DFT-r2SCAN predicts that a trigonal NbTi<sub>2</sub>SiC<sub>4</sub>(11-20) slab (space group No. 156) (6.5 Å film) has a DOS within ~0.2 eV of E<sub>F</sub> of 0.388 states/eV per atom. DFT-PBEsol predicts that tetragonal CaGa<sub>2</sub>Al<sub>2</sub> (space group No. 129) has a ΔE<sub>f</sub> of -0.30 eV per atom. DFT-r2SCAN gives a neutral O interstitial in Ba2InGa7 (space group P-4m2) (30-atom cell) a DOS within ~0.4 eV of E<sub>F</sub> of 0.245 states/eV per atom. DFT-HSE06 gives an orthorhombic ScZrGa<sub>4</sub>(010) slab (space group No. 44) (6.6 Å film) a calculated VBM–CBM gap of 0.00 eV. DFT-PBEsol predicts that an orthorhombic W<sub>3</sub>Mo<sub>2</sub>Ni(010) slab (space group No. 38) (8.1 Å film) has an electron work function of 4.26 eV. SCAN gives Sr incorporated on the Y sublattice (Sr<sub>Y</sub>) in C15 YCo<sub>2</sub> (25% Sr) (remark: doubtful: the cells may differ in a second way, such as a distortion that only some of them made, so their differences needn't come from the stated change) a DOS within ~0.4 eV of E<sub>F</sub> of 0.759 states/eV per atom, a DOS spin polarization near E<sub>F</sub> of -56.04 %, a M<sub>tot</sub> per cell of 8.99 μB and a highest spin moment of any atom of 1.471 μB. DFT-PBEsol predicts that Nb incorporated on the vanadium sublattice (Nb<sub>V</sub>) in cubic ZrV<sub>4</sub>Mo (space group No. 216) (1 in 16) has a substitution energy E<sub>sub</sub> of 0.30 eV. HSE03 gives monoclinic CoNi<sub>2</sub>Sn<sub>4</sub> (space group No. 12) a DOS within ~0.2 eV of E<sub>F</sub> of 0.394 states/eV per atom. BEEF-vdW gives an orthorhombic BeSiN<sub>2</sub>(100) slab (7.5 Å film) an electron affinity χ of 3.47 eV. DFT-r2SCAN gives monoclinic V<sub>9</sub>MoW (space group No. 8) a DOS within ~0.4 eV of E<sub>F</sub> of 1.322 states/eV per atom and an enthalpy of mixing ΔH<sub>mix</sub> from the C2/m end members V<sub>9</sub>Mo<sub>2</sub> and V<sub>9</sub>W<sub>2</sub> of 0.698 meV/atom. AM05 gives Cd substituting for In in AgInSe2 (space group R-3m) (1 in 7) (remark: doubtful: it includes the strain energy of another functional's geometry) a substitution energy E<sub>sub</sub> of 0.48 eV. r2SCAN+D3(BJ)+SOC predicts that a tetragonal SnGe<sub>2</sub>(001) slab (space group No. 141) (18.0 Å film, hydrogen-capped) (remark: doubtful: the gap is so narrow that the bands may be crossed or inverted) has a calculated VBM–CBM gap of 0.10 eV.